Within hybrid DFT (HSE06), the Ge_Si–Al_Si pair in quartz (SiO2) (P3221, No. 154) (charge 0, spin 1/2, about C1 symmetry, nucleus: O with 1 Si at 1.59 Å and 1 Al at 1.69 Å, 2.72 Å from the atom with the most spin) (remark: HSE06, which gave the structure, may spread the hole too far) is found to have a l = 1 component of the spin population in the atom's PAW sphere of 0.048 electrons.